BEEF-vdW run on Mn4CdGaC2 (space group P-6m2), fixed Mn4ZnGaC2 cell finished: DOS near EF (about ±0.2 eV) = 0.539 states/eV per atom, spin polarization near EF = -20.68 %, largest single-site spin moment (m_max) = 2.207 μB
r2SCAN meta-GGA run on V3NbAl2N2 (space group P3m1), ε_biax = -3% in the (11-20) plane finished: lattice constant a = 2.838 Å, c lattice constant = 13.08 Å, crystal density = 5.813 g cm⁻³, ⟨dNN⟩ = 2.162 Å, shortest center-to-vertex distance in the V coordination polyhedron = 1.956 Å, longest center-to-vertex distance in the V coordination polyhedron = 2.009 Å
r2SCAN meta-GGA run on Ni2AgCu4 (space group Imm2) finished: atomic volume = 12.0 A^3/atom
MACE-MPA-0 (machine-learned potential) run on Lu4P3Bi (space group Pm-3m) finished: Voigt–Reuss–Hill shear modulus = 57.07 GPa, Hill-averaged Young's modulus = 139.5 GPa, elastic modulus C11 = 207.9 GPa, elastic modulus C12 = 21.54 GPa, elastic modulus C44 = 40.65 GPa, Poisson's ratio (Hill) = 0.222